| Crystal | Symmetry | Theory | Result |
|---|---|---|---|
| UIrGe2 | Immm | PBE | largest atomic moment 2.19 μB; magnetisation 0.13 T; size of the spin polarisation at Fermi level 60 %; lead of parallel spins over the best other order -18 meV per magnetic atom |
| Sr2Ni3Sb2O12 | C2/m | r²SCAN | largest atomic moment 1.62 μB; magnetisation 0.00 T; lead of parallel spins over the best other order -8 meV per magnetic atom |